Calculated properties

formula	space group	case	functional	energy to create a vacancy of the most electronegative constituent [eV]	change in total cell magnetization due to one vacancy [μB]
antimony(III) sulfide	No. 62	neutral missing S atom	HSE06+D3	1.95	0.00